Simulation summary

Within r2SCAN meta-GGA, La2PtSi [Amm2] (remark: metallic, and in good metals electrons carry most of the heat) is found to have a bulk over shear modulus of 2.91, a longitudinal sound speed of 3.60 km/s, a transverse sound speed of 1.75 km/s, a mean sound speed of 1.96 km/s, a Debye temperature of 197 K and a minimum lattice thermal conductivity of 0.45 W/(m K).